First-principles data

| formula | symmetry | theory | remark | result |
|---|---|---|---|---|
| Sc2CH2 | P-3m1, No. 164 | r2SCAN | - | average volume per atom 10.8 A^3/atom |
| Tl2CaIrO6 (thallium calcium iridium oxide) | P2_1/c, No. 14 | r2SCAN | - | density of states at the Fermi level 0.20 per eV per atom |
| SrPd4In6 intermetallic | I-42m, No. 121 | r2SCAN | metallic, and in good metals electrons carry most of the heat | bulk/shear modulus ratio 2.60; vl 3.94 km s⁻¹; transverse speed of sound 1.99 km s⁻¹; mean sound speed 2.23 km s⁻¹; Debye temperature 235 K; κph,min 0.55 W/m·K |
| PbGa2Cl2F6 | P-3m1, No. 164 | r2SCAN+rVV10 | - | dNN(Ga–F) 1.79 Å; dNN(Ga–Cl) 2.13 Å; dNN(Pb–F) 2.44 Å |